DFT results

Pt5Ge2 (space group C2/c) by r2SCAN => volume 16.2 Å³ per atom
Mg2ZrN2 (space group P-3m1) by r2SCAN+rVV10 => volume 13.6 Å³ per atom
LaRh3O6 (space group Cmcm) by r2SCAN => volume 13.4 Å³ per atom
Re3Ru2OsB9 (space group P-62m) by r2SCAN => volume 9.5 Å³ per atom
Hf3Ag (space group Pm-3m) by r2SCAN => volume 20.6 Å³ per atom
LaZnGa2AlP4O (space group P63mc) by PBEsol => volume 19.5 Å³ per atom
V2Co3Sn2 (space group I4/mmm) by r2SCAN => volume 15.7 Å³ per atom
Ca2Sn3O8 (space group R-3m) by r2SCAN => volume 13.9 Å³ per atom
Hf2Zr3AlSi2N (space group C2/c) by r2SCAN => volume 17.1 Å³ per atom
BaSrZr2SeS5 (space group Pmc21) by r2SCANh => volume 25.0 Å³ per atom
CaV2W4S12 (space group P-31m) by r2SCAN+rVV10 => volume 18.6 Å³ per atom
As4Te3S3 (space group P1) by r2SCAN+rVV10 => volume 27.6 Å³ per atom